Computed values

Q: What does r2SCAN give for the bcc Ta(110)/fcc Cu(111) interface (energetically preferred of 3 small samples, layers given bottom to top with 10 and 14 surface cells, strained no more than 1.6%, upper close-packed rows at 9° to the lower, approx. 50% of atoms randomly exchanged between the two atomic layers at the interface) (remark: the mixing is imposed, and needn't be stable)?
A: The shortest Ta-Cu distance (between the lower Ta and the upper Cu) is 2.43 Å.

Q: What does r²SCAN-D4//ωB97X-D3(BJ) give for the gas-phase DEA channel SnCl4(py) + e⁻ → SnCl4⁻ + py (py: pyridine) (remark: not checked against measurements)?
A: The thermochemical threshold energy at 0 K is -1.88 eV.

Q: What does r²SCAN+rVV10 give for SiBr4 on bare CoSi2(111) terminated by a Si-Co-Si trilayer (coverage 0.91 per nm², reacted: split into SiBr2 (on Co and Si) and 2 × Br (on Co and Si), 2 Br-Si bonds opened) (remark: not checked against measurements; other products may be lower)?
A: The reactive adsorption energy from the gas (negative if exothermic) is -2.23 eV.

Task: estimate the TASK on r²SCAN geometries result for R3m InGaZnO4 with 11.1% of the In atoms replaced by Al (1.4×10²¹ cm⁻³) (crystalline, Ga and Zn in distinct layers, ordered neutral dopants, lattice constants fixed at pristine r2SCAN values, SOC neglected) (remark: the same calculation in HSE06 missed its lab check).
Answer: calculated change in the band gap on doping (between the host-like band edges) 0.014 eV